Relaxed structures from a DFT study of an O vacancy holding one H in amorphous Sn-Zn oxide (Sn:Zn = 2:1)

They can include metastable forms and reference structures, such as a clean host or a free molecule. Learned potentials proposed many of the starting structures, and made any amorphous part.

A periodic cell (O95Sn38Zn19), relaxed in r2SCAN:
152
Lattice="12.5189 0 0 0 12.5189 0 0 0 12.5189" pbc="T T T"
O 0.599 5.774 0.019
Sn 4.617 5.703 0.099
O 6.062 10.545 0.122
Sn 4.712 11.98 0.24
O 7.957 2.848 0.293
O 8.145 0.233 0.546
O 3.234 0.914 0.504
O 11.092 3.948 0.54
O 11.16 0.127 0.776
O 8.687 5.678 0.836
O 1.437 8.777 0.843
Sn 7.864 10.712 0.751
Sn 11.565 2.052 1.067
O 7.627 8.325 1.193
Zn 4.93 2.108 1.27
O 3.136 6.677 1.25
Sn 3.454 8.815 1.63
O 3.462 10.909 1.646
Sn 1.808 12.325 1.577
Zn 12.195 5.245 1.714
O 5.686 5.761 1.805
Zn 9.488 8.729 1.92
O 5.5 0.144 2.038
Sn 8.149 1.707 2.002
O 0.749 1.561 2.056
O 10.025 2.11 2.36
O 0.574 11.071 2.43
Zn 11.111 11.549 2.388
O 6.494 2.7 2.504
O 3.86 3.091 2.561
O 12.332 7.073 2.634
Sn 0.454 9.007 2.623
O 8.656 10.771 2.57
O 1.189 4.365 2.72
Zn 9.148 5.418 2.718
Sn 6.848 7.222 2.684
O 11.021 9.564 2.655
O 5.146 8.534 2.754
Zn 2.37 5.922 3.099
Sn 5.435 4.238 3.204
O 10.87 4.92 3.229
O 2.734 0.594 3.319
Sn 2.031 2.615 3.258
O 8.909 7.345 3.3
O 2.358 8.515 3.313
Sn 4.474 12.133 3.626
O 7.177 5.25 3.743
O 7.851 0.769 3.773
O 3.944 5.287 4.112
Sn 11.895 6.122 4.409
O 10.607 11.844 4.448
Sn 8.401 11.381 4.46
O 6.787 7.818 4.637
O 6.437 10.763 4.611
O 0.307 9.296 4.687
Zn 10.995 9.734 4.742
O 1.334 6.395 4.808
Sn 5.213 9.066 4.788
O 3.898 10.62 4.775
O 0.147 1.626 4.862
O 5.184 0.642 5.206
O 2.267 3.258 5.173
O 5.675 3.436 5.157
O 9.148 9.694 5.304
Sn 6.955 1.605 5.432
O 10.839 7.557 5.419
Sn 8.742 7.71 5.385
O 3.785 7.793 5.545
Sn 1.822 8.248 5.458
O 8.907 5.714 5.737
O 11.805 4.683 5.881
Sn 7.125 4.864 5.854
Sn 11.53 0.341 5.97
O 8.219 3.085 6.039
Sn 3.835 4.473 5.972
O 8.196 12.508 6.139
Sn 0.449 3.079 6.182
O 5.443 5.85 6.259
Zn 5.434 11.438 6.332
Zn 10.131 4.652 6.819
O 5.66 8.96 6.881
O 2.219 9.559 6.9
O 0.522 12.098 7.05
O 11.413 2.053 7.154
Zn 11.401 7.904 7.244
O 6.451 1.619 7.392
O 0.888 7.289 7.363
Sn 4.534 7.303 7.408
O 8.341 7.76 7.371
Zn 2.317 11.434 7.383
O 3.821 3.155 7.489
O 3.246 5.731 7.542
O 10.475 11.821 7.453
Zn 4.482 1.406 7.624
O 1.302 4.005 7.655
O 4.123 11.94 7.714
O 7.092 4.703 7.905
O 6.635 11.171 7.871
O 10.903 6.244 8.149
Sn 8.511 11.952 8.129
Zn 0.292 5.569 8.242
O 12.041 9.384 8.16
Sn 7.76 2.88 8.255
Sn 7.15 9.012 8.355
O 9.558 3.905 8.533
O 9.018 1.313 8.613
Sn 1.463 8.792 8.637
Sn 12.034 11.313 8.747
O 3.482 8.258 8.938
O 8.772 10.113 8.918
Sn 2.831 4.25 9.008
O 5.921 7.242 8.981
Sn 10.802 2.148 9.206
O 1.533 10.828 9.229
O 4.794 1.092 9.521
O 12.096 3.546 9.499
Sn 9.519 6.004 9.527
Sn 5.399 11.703 9.507
Zn 6.373 5.408 9.589
O 11.866 0.554 9.811
O 4.718 4.455 9.811
O 5.893 9.679 9.87
O 1.36 5.367 9.969
O 6.932 2.747 10.13
O 7.39 12.3 10.13
O 2.829 2.719 10.412
O 8.887 7.721 10.401
O 11.262 10.603 10.469
O 8.041 5.194 10.648
Sn 4.745 8.137 10.571
O 1.236 8.561 10.631
Zn 9.732 9.494 10.589
Sn 4.892 2.655 10.739
O 9.691 2.329 11.026
O 10.671 5.341 11.021
O 3.985 11.422 10.956
O 3.464 6.459 11.127
Zn 2.141 10.515 11.108
Sn 0 4.355 11.229
Sn 7.804 1.358 11.343
Zn 1.891 1.393 11.488
Zn 11.775 11.985 11.63
O 5.961 6.942 11.729
O 0.386 2.505 12.043
Sn 1.812 7.263 12.009
O 5.732 1.229 12.068
Sn 9.255 4.223 12.09
Zn 7.946 7.123 12.094
O 3.647 8.923 12.093
O 1.248 12.015 12.094
O 4.806 3.75 12.482
O 9.415 9.831 12.507

A periodic cell (HO94Sn38Zn19, charge +1), relaxed in r2SCAN:
152
Lattice="12.5189 0 0 0 12.5189 0 0 0 12.5189" pbc="T T T"
O 0.514 5.803 0.11
O 4.475 9.02 0.125
O 9.185 9.955 0.059
Sn 4.553 5.573 0.162
O 8.044 3.052 0.375
Sn 4.62 11.118 0.417
O 11.048 3.993 0.532
O 8.246 0.46 0.649
O 3.602 0.353 0.675
O 8.814 5.888 0.68
O 11.133 0.175 0.832
O 1.641 8.602 0.853
Sn 7.768 11.04 0.936
Sn 11.645 2.089 1.132
Zn 4.834 1.921 1.183
O 7.494 8.292 1.307
O 3.226 6.429 1.501
Sn 1.854 12.292 1.559
Zn 12.345 5.146 1.823
O 5.786 5.547 1.755
Sn 3.54 8.437 1.853
Zn 9.365 8.848 1.925
O 3.43 10.587 2.034
O 5.88 11.598 2.033
O 0.828 1.477 2.102
Sn 8.283 1.886 2.099
O 0.571 10.989 2.275
Zn 9.592 5.745 2.376
Zn 11.095 11.476 2.366
O 10.172 2.187 2.487
O 6.41 2.465 2.486
O 3.852 2.878 2.609
Sn 0.522 8.959 2.63
O 8.8 10.824 2.622
O 12.422 7.025 2.698
O 11.055 9.482 2.651
Sn 6.896 7.038 2.787
O 1.196 4.216 2.902
O 5.199 8.257 3.051
Sn 5.411 4.084 3.186
Zn 2.395 5.76 3.247
O 10.951 4.909 3.274
O 8.971 7.347 3.313
O 2.819 0.403 3.358
Sn 2.054 2.446 3.412
O 2.359 8.405 3.449
Sn 4.527 11.815 3.571
O 8.006 0.795 3.819
O 7.089 5.155 3.78
O 3.987 5.148 4.179
Sn 11.988 6.093 4.483
Sn 8.492 11.335 4.538
O 10.627 11.833 4.479
O 0.389 9.327 4.704
Zn 11.069 9.672 4.748
O 6.947 7.607 4.831
O 6.639 10.555 4.757
O 0.221 1.667 4.867
O 1.404 6.348 4.94
O 5.309 0.475 5.028
Sn 5.423 8.91 5.021
O 4.139 10.518 5.038
O 5.716 3.36 5.179
O 2.361 3.17 5.303
Sn 6.943 1.599 5.385
O 9.26 9.614 5.392
O 10.954 7.531 5.481
Sn 8.893 7.609 5.453
Sn 1.886 8.262 5.544
O 8.963 5.619 5.715
O 3.847 7.801 5.75
Sn 7.118 4.899 5.839
Sn 11.486 0.41 5.94
O 11.796 4.637 5.889
O 8.261 3.076 6.033
Sn 3.907 4.421 6.066
Sn 0.516 3.12 6.211
O 8.079 12.442 6.181
O 5.422 5.814 6.338
Zn 5.608 11.459 6.326
Zn 10.024 4.107 6.433
O 2.314 9.704 6.926
O 0.448 12.207 7.02
H 3.564 0.053 7.107
O 11.356 2.159 7.079
O 5.912 8.8 7.092
Zn 2.262 11.594 7.134
O 6.386 1.685 7.334
Zn 11.488 7.991 7.305
O 1.046 7.441 7.385
O 10.413 11.931 7.479
O 3.867 3.138 7.611
Sn 4.56 7.267 7.579
O 8.602 7.442 7.582
O 1.241 4.072 7.741
O 3.259 5.706 7.654
Zn 4.498 1.335 7.757
O 7.083 4.727 7.912
O 12.141 9.533 8.097
O 6.356 11.473 8.074
Sn 8.404 11.999 8.146
Sn 7.712 2.909 8.245
Zn 0.417 5.756 8.273
O 11.145 6.444 8.348
O 9.621 3.963 8.415
O 9.011 1.397 8.457
Sn 7.355 8.619 8.639
Sn 1.557 8.975 8.674
Sn 11.971 11.403 8.719
O 8.677 10.137 8.829
Sn 10.719 2.254 9.142
Sn 2.799 4.232 9.052
O 5.893 7.092 9.125
O 3.538 8.339 9.089
O 1.531 11.05 9.14
Sn 9.469 6.061 9.261
O 4.733 0.786 9.613
O 12.287 3.27 9.7
Zn 6.316 5.253 9.722
O 11.972 0.682 9.761
O 4.593 4.425 10.017
O 6.116 9.519 10.006
Sn 5.816 11.608 10.044
O 6.817 2.765 10.074
O 1.367 5.399 10.107
O 2.709 2.536 10.206
O 7.701 12.442 10.174
O 8.647 7.83 10.282
O 11.078 10.764 10.423
O 8.102 5.2 10.498
O 0.936 8.477 10.496
Zn 0.98 1.707 10.57
Sn 4.813 8.156 10.744
Zn 9.508 9.687 10.667
Sn 4.748 2.502 10.756
O 10.665 5.369 10.848
Zn 2.281 11.563 10.776
O 9.63 2.44 10.94
O 4.053 11.01 10.954
Sn 12.423 4.427 11.301
Sn 7.782 1.547 11.44
O 3.42 6.74 11.38
O 5.946 6.72 11.72
Sn 1.557 7.255 11.843
Zn 11.724 11.87 11.763
Sn 9.28 4.359 11.984
O 6.394 11.081 12.042
O 5.812 1.34 12.053
Zn 7.842 7.266 12.117
O 1.149 12.208 12.11
O 0.467 2.649 12.199
O 4.466 3.612 12.515

A periodic cell (HO94Sn38Zn19, charge +1), relaxed in HSE06:
152
Lattice="12.5189 0 0 0 12.5189 0 0 0 12.5189" pbc="T T T"
O 0.525 5.82 0.076
O 4.439 9.032 0.119
O 9.146 9.963 0.079
Sn 4.543 5.598 0.186
O 8.078 3.047 0.357
Sn 4.62 11.124 0.419
O 11.087 3.981 0.498
O 8.242 0.48 0.646
O 3.612 0.347 0.692
O 8.845 5.859 0.66
O 11.165 0.178 0.867
O 1.636 8.639 0.893
Sn 7.765 11.08 0.943
Sn 11.677 2.089 1.114
Zn 4.848 1.945 1.151
O 7.489 8.239 1.322
O 3.222 6.478 1.5
Sn 1.878 12.286 1.592
Zn 12.355 5.175 1.803
O 5.765 5.568 1.775
Sn 3.545 8.472 1.878
Zn 9.345 8.876 1.948
O 3.446 10.6 2.044
O 5.875 11.601 2.039
O 0.861 1.495 2.095
Sn 8.303 1.897 2.091
O 10.185 2.217 2.441
Zn 9.567 5.763 2.385
O 0.615 11.01 2.376
Zn 11.157 11.515 2.435
O 6.448 2.501 2.466
O 3.888 2.908 2.573
O 8.746 10.81 2.639
O 12.439 7.052 2.706
Sn 0.526 8.979 2.67
O 11.066 9.513 2.652
O 1.232 4.229 2.838
Sn 6.88 7.055 2.816
O 5.193 8.273 3.071
Sn 5.435 4.093 3.184
O 10.969 4.949 3.243
O 2.859 0.438 3.348
Zn 2.395 5.781 3.251
O 8.958 7.355 3.335
Sn 2.102 2.487 3.355
O 2.362 8.429 3.47
Sn 4.538 11.826 3.572
O 8.025 0.811 3.818
O 7.078 5.181 3.788
O 3.984 5.125 4.17
Sn 11.977 6.115 4.475
Sn 8.484 11.331 4.548
O 10.608 11.834 4.511
O 0.374 9.289 4.735
Zn 11.052 9.664 4.743
O 6.937 7.626 4.84
O 6.645 10.547 4.79
O 0.175 1.621 4.897
O 1.386 6.359 4.937
O 5.341 0.476 5.008
Sn 5.417 8.921 5.043
O 4.154 10.531 5.029
O 2.324 3.177 5.248
O 5.728 3.357 5.156
Sn 6.961 1.602 5.377
O 9.247 9.607 5.388
O 10.934 7.517 5.489
Sn 8.875 7.612 5.467
Sn 1.883 8.25 5.562
O 8.93 5.631 5.723
O 11.785 4.62 5.839
Sn 7.106 4.886 5.84
O 3.845 7.813 5.766
Sn 11.469 0.395 5.979
O 8.256 3.082 6.021
Sn 3.898 4.412 6.041
Sn 0.489 3.104 6.172
O 8.08 12.438 6.183
O 5.413 5.796 6.331
Zn 5.623 11.475 6.325
Zn 10.018 4.141 6.447
O 2.293 9.683 6.941
O 0.42 12.157 7.035
H 3.578 0.022 7.097
O 11.345 2.146 7.088
O 5.905 8.78 7.107
Zn 2.244 11.577 7.144
O 6.394 1.696 7.312
Zn 11.491 7.973 7.316
O 1.041 7.431 7.398
O 3.83 3.114 7.546
O 10.401 11.915 7.51
O 3.255 5.684 7.621
Sn 4.559 7.245 7.579
O 8.595 7.457 7.592
O 1.226 4.031 7.703
Zn 4.509 1.333 7.752
O 7.077 4.707 7.893
O 6.356 11.486 8.087
Sn 7.719 2.904 8.232
O 12.128 9.505 8.15
Sn 8.393 11.995 8.151
Zn 0.415 5.724 8.275
O 11.126 6.405 8.327
O 9.607 3.949 8.414
O 8.998 1.385 8.456
Sn 7.342 8.612 8.653
Sn 1.549 8.954 8.686
Sn 11.962 11.383 8.741
O 8.639 10.143 8.852
Sn 2.792 4.202 9.004
Sn 10.706 2.243 9.126
O 5.884 7.086 9.126
O 3.533 8.31 9.087
O 1.517 11.021 9.161
Sn 9.476 6.074 9.282
O 4.769 0.801 9.607
O 11.979 0.685 9.724
O 12.252 3.275 9.693
Zn 6.325 5.238 9.701
O 4.597 4.389 9.932
O 6.093 9.512 10.01
O 6.833 2.772 10.056
O 1.382 5.332 10.068
Sn 5.82 11.614 10.052
O 2.723 2.516 10.157
O 7.693 12.452 10.185
O 8.645 7.822 10.279
O 11.072 10.776 10.447
Zn 0.961 1.758 10.479
O 8.119 5.201 10.495
O 0.971 8.458 10.517
Sn 4.755 2.517 10.726
Sn 4.8 8.145 10.74
Zn 9.491 9.699 10.685
O 10.681 5.364 10.84
Zn 2.266 11.506 10.804
O 9.626 2.437 10.919
O 4.068 11.047 10.963
Sn 12.444 4.427 11.287
Sn 7.782 1.564 11.427
O 3.404 6.743 11.397
O 5.92 6.721 11.722
Zn 11.757 11.814 11.823
Sn 1.577 7.301 11.912
O 5.818 1.383 12.033
Sn 9.309 4.345 11.968
Zn 7.831 7.225 12.132
O 6.391 11.094 12.056
O 0.479 2.631 12.164
O 1.166 12.085 12.19
O 4.462 3.656 12.465

A periodic cell (O95Sn38Zn19), relaxed in HSE06:
152
Lattice="12.5189 0 0 0 12.5189 0 0 0 12.5189" pbc="T T T"
O 9.37 9.837 0.003
Sn 4.621 5.716 0.101
O 6.074 10.585 0.123
Sn 4.71 11.992 0.25
O 7.981 2.84 0.297
O 3.239 0.916 0.517
O 8.146 0.257 0.559
O 11.094 3.926 0.553
O 11.19 0.149 0.792
O 8.706 5.649 0.813
O 1.446 8.769 0.844
Sn 7.86 10.76 0.758
Sn 11.591 2.061 1.097
O 3.149 6.692 1.244
O 7.605 8.283 1.207
Zn 4.963 2.129 1.256
Sn 3.455 8.824 1.624
O 3.458 10.908 1.615
Sn 1.825 12.329 1.582
Zn 12.221 5.257 1.706
O 5.679 5.763 1.808
Zn 9.457 8.768 1.937
O 5.49 0.142 2.047
Sn 8.168 1.722 2.013
O 0.77 1.567 2.078
O 10.038 2.103 2.367
O 0.608 11.07 2.435
Zn 11.166 11.576 2.415
O 6.521 2.721 2.495
O 3.893 3.094 2.556
O 12.335 7.087 2.639
Sn 0.458 9.009 2.617
O 11.034 9.586 2.633
O 8.607 10.752 2.582
O 1.229 4.367 2.677
Zn 9.189 5.464 2.681
Sn 6.832 7.219 2.7
O 5.13 8.534 2.759
Zn 2.377 5.93 3.105
Sn 2.069 2.638 3.232
Sn 5.45 4.242 3.21
O 10.893 4.946 3.23
O 2.753 0.611 3.312
O 8.897 7.351 3.31
O 2.356 8.53 3.302
Sn 4.481 12.163 3.64
O 7.857 0.772 3.778
O 7.151 5.275 3.757
O 3.941 5.261 4.114
Sn 11.891 6.147 4.414
Sn 8.389 11.378 4.466
O 10.603 11.849 4.472
O 6.777 7.838 4.631
O 6.438 10.761 4.636
O 0.3 9.274 4.675
Zn 10.991 9.744 4.715
O 1.321 6.417 4.804
Sn 5.206 9.077 4.779
O 3.912 10.638 4.754
O 0.119 1.597 4.898
O 2.24 3.263 5.146
O 5.207 0.648 5.208
O 5.677 3.435 5.151
O 9.147 9.689 5.266
Sn 6.975 1.6 5.442
O 10.825 7.548 5.431
Sn 8.727 7.719 5.381
Sn 1.819 8.257 5.449
O 3.777 7.809 5.539
O 8.871 5.735 5.762
O 11.801 4.684 5.869
Sn 7.112 4.857 5.856
Sn 11.515 0.331 6.003
O 8.211 3.091 6.024
Sn 3.835 4.457 5.96
O 8.19 12.495 6.145
Sn 0.425 3.073 6.165
O 5.433 5.84 6.258
Zn 5.419 11.438 6.34
Zn 10.119 4.663 6.812
O 5.623 8.968 6.873
O 2.195 9.55 6.9
O 0.494 12.076 7.073
O 11.402 2.043 7.163
O 8.312 7.828 7.344
Zn 11.394 7.891 7.259
O 6.466 1.634 7.387
O 0.883 7.29 7.371
Sn 4.519 7.29 7.391
Zn 2.305 11.424 7.403
O 3.793 3.135 7.455
O 3.241 5.705 7.514
O 10.458 11.808 7.476
Zn 4.502 1.406 7.629
O 1.283 3.963 7.649
O 4.115 11.942 7.73
O 7.082 4.682 7.894
O 6.625 11.185 7.884
Sn 8.501 11.949 8.141
Zn 0.314 5.56 8.227
O 10.898 6.228 8.165
O 12.038 9.373 8.179
Sn 7.767 2.881 8.263
Sn 7.106 9.04 8.328
O 9.56 3.888 8.524
O 9.006 1.304 8.608
Sn 1.456 8.784 8.638
Sn 12.019 11.297 8.762
O 3.468 8.223 8.921
O 8.719 10.117 8.944
Sn 2.83 4.217 8.978
O 5.907 7.247 8.956
Sn 10.789 2.138 9.2
O 1.52 10.809 9.236
O 4.82 1.095 9.524
O 12.087 3.51 9.527
Sn 5.398 11.71 9.52
Zn 6.379 5.412 9.576
Sn 9.562 5.987 9.568
O 11.838 0.542 9.803
O 4.715 4.438 9.769
O 5.85 9.673 9.847
O 1.378 5.314 9.95
O 6.931 2.744 10.13
O 7.378 12.312 10.146
O 2.848 2.701 10.389
O 8.949 7.685 10.44
Sn 4.73 8.115 10.55
O 11.254 10.605 10.482
O 8.072 5.166 10.628
O 1.258 8.539 10.626
Zn 9.72 9.493 10.604
Sn 4.897 2.666 10.726
O 9.668 2.321 11.007
O 10.7 5.302 11.037
O 3.997 11.44 10.969
O 3.461 6.455 11.138
Zn 2.149 10.53 11.107
Sn 0.03 4.338 11.223
Sn 7.792 1.367 11.348
Zn 1.909 1.408 11.505
Zn 11.785 11.999 11.632
O 5.956 6.915 11.687
Sn 1.826 7.268 12.018
O 5.726 1.244 12.069
O 0.415 2.524 12.078
Sn 9.274 4.197 12.084
Zn 7.948 7.108 12.107
O 3.668 8.905 12.09
O 1.258 12.023 12.111
O 4.801 3.773 12.454
O 0.609 5.779 12.51

A periodic cell (O95Sn38Zn19), relaxed in r2SCAN:
152
Lattice="12.5189 0 0 0 12.5189 0 0 0 12.5189" pbc="T T T"
O 0.559 5.894 0.034
O 9.468 9.863 0.008
Sn 4.606 5.668 0.117
O 6.128 10.515 0.1
O 7.975 2.854 0.289
Sn 4.755 11.922 0.275
O 11.079 4.01 0.536
O 8.18 0.238 0.56
O 3.333 0.816 0.578
O 8.695 5.682 0.791
Sn 7.904 10.723 0.786
O 11.176 0.138 0.895
O 1.481 8.787 0.915
Sn 11.602 2.092 1.064
O 7.674 8.305 1.22
Zn 4.917 2.034 1.299
O 3.158 6.664 1.282
Sn 1.84 12.346 1.544
Zn 12.24 5.282 1.745
Sn 3.496 8.792 1.7
O 3.543 10.862 1.741
O 5.72 5.731 1.791
Sn 8.189 1.713 2.008
Zn 9.515 8.768 2.004
O 5.607 0.069 2.071
O 0.758 1.561 2.085
O 10.053 2.183 2.349
O 6.516 2.664 2.512
Zn 11.259 11.632 2.549
O 3.905 3.087 2.575
Zn 9.249 5.462 2.626
O 8.625 10.694 2.626
O 0.677 11.101 2.555
O 1.238 4.38 2.694
O 12.331 7.109 2.69
Sn 6.889 7.194 2.711
Sn 0.497 9.036 2.683
O 11.067 9.621 2.698
O 5.192 8.487 2.812
Zn 2.393 5.94 3.136
Sn 2.071 2.622 3.226
Sn 5.477 4.224 3.196
O 10.913 4.923 3.248
O 2.76 0.609 3.337
O 8.96 7.334 3.329
O 2.386 8.458 3.372
Sn 4.473 12.107 3.606
O 7.192 5.257 3.747
O 7.944 0.769 3.794
O 3.986 5.284 4.113
Sn 11.901 6.141 4.452
Sn 8.426 11.357 4.501
O 10.627 11.84 4.508
O 6.84 7.785 4.682
O 0.34 9.294 4.747
O 6.495 10.722 4.691
Sn 5.271 9.048 4.839
Zn 11.019 9.709 4.784
O 3.956 10.606 4.806
O 0.133 1.623 4.885
O 1.346 6.37 4.857
O 2.272 3.278 5.147
O 5.237 0.63 5.172
O 5.738 3.431 5.16
Sn 6.994 1.604 5.42
Sn 8.782 7.675 5.434
O 9.179 9.672 5.372
O 10.866 7.576 5.468
Sn 1.849 8.232 5.511
O 3.818 7.794 5.593
O 8.939 5.68 5.762
O 11.769 4.665 5.88
Sn 7.136 4.879 5.862
Sn 11.532 0.361 6.014
O 8.291 3.094 6.042
Sn 3.854 4.477 5.959
Sn 0.473 3.107 6.149
O 8.231 12.509 6.168
O 5.449 5.834 6.29
Zn 5.461 11.465 6.331
Zn 10.025 4.204 6.555
O 5.728 8.906 6.928
O 2.258 9.581 6.929
O 11.351 2.132 7.123
O 0.546 12.138 7.067
Zn 11.413 7.968 7.294
O 6.459 1.656 7.371
O 0.926 7.349 7.365
Sn 4.553 7.293 7.447
Zn 2.341 11.458 7.358
O 3.793 3.159 7.457
O 3.238 5.739 7.533
O 8.392 7.661 7.451
O 10.51 11.883 7.538
Zn 4.493 1.424 7.63
O 1.246 4.032 7.662
O 4.14 11.957 7.702
O 7.109 4.699 7.918
O 6.636 11.17 7.889
Zn 0.286 5.636 8.209
O 10.988 6.352 8.245
O 12.07 9.426 8.244
Sn 8.511 11.942 8.156
Sn 7.735 2.88 8.316
Sn 7.191 8.942 8.409
O 9.598 3.892 8.492
O 9.008 1.315 8.62
Sn 1.503 8.832 8.669
Sn 12.092 11.365 8.792
O 8.795 10.088 8.882
Sn 2.806 4.291 8.981
O 5.919 7.186 9.018
O 3.505 8.257 8.973
Sn 10.764 2.196 9.181
O 1.569 10.877 9.249
Sn 9.472 6.039 9.416
O 4.793 1.067 9.521
Sn 5.414 11.675 9.511
Zn 6.334 5.345 9.631
O 12.099 0.693 9.719
O 12.266 3.334 9.653
O 4.677 4.394 9.829
O 5.937 9.639 9.892
O 1.319 5.405 9.956
O 7.408 12.292 10.133
O 2.717 2.683 10.239
O 6.881 2.739 10.154
O 8.832 7.74 10.381
O 11.11 10.791 10.448
Zn 1.053 1.744 10.475
O 8.053 5.176 10.582
Sn 4.772 8.116 10.607
Zn 9.688 9.515 10.594
O 1.27 8.615 10.665
Sn 4.765 2.585 10.774
O 10.641 5.308 10.915
O 9.685 2.325 11
O 4.047 11.346 10.973
O 3.459 6.438 11.143
Zn 2.193 10.557 11.128
Sn 12.485 4.465 11.271
Sn 7.771 1.358 11.36
O 5.97 6.888 11.741
Zn 11.774 11.647 11.939
Sn 9.254 4.227 12.041
Sn 1.856 7.322 12.048
O 5.739 1.201 12.071
O 0.435 2.615 12.117
Zn 7.947 7.141 12.098
O 3.688 8.87 12.153
O 1.172 11.752 12.238
O 4.718 3.703 12.488

A periodic cell (HO94Sn38Zn19, net moment 1 μB), relaxed in r2SCAN:
152
Lattice="12.5189 0 0 0 12.5189 0 0 0 12.5189" pbc="T T T"
O 4.164 3.666 0.097
Sn 4.526 5.608 0.094
O 7.981 3.036 0.254
O 11.072 3.961 0.363
O 6.059 10.537 0.417
Sn 4.772 12.035 0.409
O 3.198 0.894 0.528
Sn 7.918 11.021 0.485
O 11.175 0.262 0.639
O 8.241 0.478 0.639
O 8.805 5.777 0.594
O 1.112 8.846 0.613
Sn 11.662 2.152 1.072
Zn 5.004 2.152 1.333
O 3.06 6.692 1.282
O 7.571 8.21 1.265
Sn 1.812 12.272 1.518
Zn 12.333 5.207 1.666
Sn 3.641 8.816 1.687
O 3.476 10.888 1.652
O 5.613 5.705 1.784
Zn 9.31 8.851 1.928
O 0.787 1.506 2.027
Sn 8.257 1.961 2.046
O 5.455 0.27 2.147
Zn 11.018 11.538 2.21
Zn 9.488 5.748 2.334
O 0.475 11.062 2.276
O 10.157 2.206 2.399
O 8.745 10.87 2.36
O 6.543 2.849 2.464
Sn 0.41 9.011 2.535
O 12.395 7.052 2.594
O 10.968 9.522 2.599
O 3.874 2.953 2.729
O 1.218 4.25 2.733
Sn 6.806 7.183 2.807
O 5.151 8.465 2.943
O 10.943 4.934 3.139
Zn 2.369 5.826 3.094
O 2.325 8.603 3.182
O 2.69 0.452 3.35
Sn 5.358 4.262 3.25
O 8.932 7.332 3.334
Sn 2.017 2.464 3.38
O 7.877 0.83 3.688
O 7.017 5.353 3.82
Sn 4.527 12.108 3.752
O 3.9 5.309 4.175
O 6.358 10.853 4.258
Sn 8.349 11.369 4.252
O 10.614 11.85 4.292
Sn 11.946 6.12 4.373
O 0.323 9.317 4.628
O 6.881 7.946 4.734
Zn 10.984 9.751 4.662
O 0.265 1.677 4.76
O 1.374 6.45 4.781
O 3.793 10.604 4.832
Sn 5.331 9.243 5.008
O 5.095 0.809 5.184
O 2.315 3.256 5.234
O 5.654 3.448 5.174
O 9.118 9.701 5.242
Sn 6.924 1.521 5.388
O 10.892 7.551 5.417
Sn 8.799 7.673 5.427
Sn 1.907 8.31 5.365
O 3.86 7.894 5.616
Sn 11.587 0.322 5.768
O 11.867 4.672 5.833
Sn 7.136 4.806 5.842
O 8.919 5.677 5.772
O 8.181 2.987 5.959
Sn 3.895 4.429 6.027
O 8.19 12.409 5.967
Sn 0.498 3.067 6.19
O 5.481 5.855 6.265
Zn 2.44 11.49 6.379
H 2.974 0.463 6.502
Zn 10.208 4.655 6.816
O 2.224 9.665 6.837
O 0.525 11.972 6.811
O 11.459 1.961 7.035
O 5.848 8.865 7.016
Zn 4.433 1.164 7.181
Zn 11.586 7.86 7.203
O 10.556 11.735 7.247
O 6.432 1.447 7.361
O 1.051 7.342 7.356
Sn 4.612 7.257 7.438
O 3.978 3.059 7.52
O 3.324 5.662 7.624
O 8.537 7.619 7.555
O 1.361 3.922 7.696
Sn 8.62 11.793 7.82
O 7.031 4.542 7.86
O 11.021 6.196 8.111
O 6.755 11.084 8.062
Sn 7.73 2.722 8.174
Zn 0.558 5.626 8.22
O 12.139 9.356 8.191
O 9.559 3.672 8.34
Sn 7.3 8.892 8.545
O 8.944 1.071 8.629
Sn 1.622 8.887 8.612
Sn 12.109 11.301 8.571
O 4.279 0.012 8.809
O 3.58 8.334 8.941
O 8.971 10.102 8.866
Sn 2.97 4.045 9.026
O 5.945 7.152 9.043
Sn 10.71 2.111 9.071
O 1.561 10.926 9.294
Sn 9.482 6.275 9.367
O 12.101 3.349 9.546
Zn 6.319 5.245 9.531
O 11.791 0.491 9.629
Sn 5.756 11.533 9.744
O 6.835 2.502 9.986
O 4.684 4.429 10.047
O 1.478 5.163 9.965
O 6.062 9.53 10.104
Sn 2.627 0.026 10.167
O 3.022 2.254 10.27
O 8.733 7.882 10.347
O 8.102 5.19 10.377
O 1.132 8.332 10.503
O 11.533 10.564 10.545
Sn 4.756 8.032 10.627
Zn 9.823 9.621 10.575
Zn 4.987 2.653 10.804
O 10.678 5.454 10.813
O 7.428 12.054 10.796
O 9.627 2.35 10.91
Sn 12.477 4.401 11.138
O 3.425 6.455 11.121
O 4.164 11.492 11.087
Sn 7.755 1.468 11.415
Zn 0.711 10 11.499
Zn 11.811 12.304 11.457
O 5.937 6.802 11.756
Sn 9.288 4.291 11.851
O 1.281 11.857 11.986
O 5.707 1.281 12.11
Zn 7.865 7.215 12.104
Sn 1.841 7.269 12.061
Zn 2.518 2.58 12.222
O 0.636 2.755 12.182
O 3.674 8.807 12.191
O 9.36 9.875 12.426
O 0.581 5.79 12.478
